Simulation summary

Compound & Space group & System & Functional & Remark & Result \\
\hline
RhAl & Pm$\bar{3}$m & Rh randomly substituted for Al, concentration 6% on the aluminum sublattice, 2.8 per 100 sites overall & GGA-PBEsol & - & rms displacement u$_{rms}$ of atoms from their lattice sites 0.05 Å; largest principal strain against the perfect crystal at equal volume (in any cell, uncertain by up to 2 points) 0.4 % \\
Ta$_2$N & P$\bar{3}$m1 & C randomly substituted for N, concentration 36% on the nitrogen sublattice, 12.1 per 100 sites overall & GGA-PBEsol & - & rms displacement u$_{rms}$ of atoms from their lattice sites 0.02 Å; largest principal strain against the perfect crystal at equal volume (in any cell, uncertain by up to 2 points) 0.3 % \\
NiSi$_2$ & Fm$\bar{3}$m & C randomly substituted for Si, concentration 9% on the silicon sublattice, 5.8 per 100 sites overall & GGA-PBEsol & many defects may have changed form on relaxing & rms displacement u$_{rms}$ of atoms from their lattice sites 0.31 Å; largest principal strain against the perfect crystal at equal volume (in any cell, uncertain by up to 2 points) 2.0 % \\
CoSi & P2$_1$3 & B randomly substituted for Si, concentration 6% on the silicon sublattice, 3.1 per 100 sites overall & GGA-PBEsol & - & rms displacement u$_{rms}$ of atoms from their lattice sites 0.05 Å; largest principal strain against the perfect crystal at equal volume (in any cell, uncertain by up to 2 points) 0.3 % \\
CuAl$_2$ & I4/mcm & O atoms dispersed at random in the lattice interstices, 2.9 defects per 100 lattice sites & GGA-PBEsol & - & rms displacement u$_{rms}$ of atoms from their lattice sites 0.08 Å; largest principal strain against the perfect crystal at equal volume (in any cell, uncertain by up to 2 points) 1.0 %; average number of Al neighbors per interstitial atom 4 \\
MoSi2 & I4/mmm & randomly placed Si vacancies, 5.8 per 100 lattice sites, or 9% of the Si sites & GGA-PBEsol & - & rms displacement u$_{rms}$ of atoms from their lattice sites 0.07 Å; largest principal strain against the perfect crystal at equal volume (in any cell, uncertain by up to 2 points) 1.4 % \\
TaN & Fm$\bar{3}$m & Al randomly substituted for Ta, concentration 6% on the tantalum sublattice, 2.9 per 100 sites overall & GGA-PBEsol & the perfect host distorts too; part may come from the host's own distortion & rms displacement u$_{rms}$ of atoms from their lattice sites 0.16 Å; largest principal strain against the perfect crystal at equal volume (in any cell, uncertain by up to 2 points) 2.1 % \\
TaC & Fm$\bar{3}$m & H randomly substituted for C, concentration 6% on the carbon sublattice, 2.9 per 100 sites overall & GGA-PBEsol & - & rms displacement u$_{rms}$ of atoms from their lattice sites 0.03 Å; largest principal strain against the perfect crystal at equal volume (in any cell, uncertain by up to 2 points) 0.1 % \\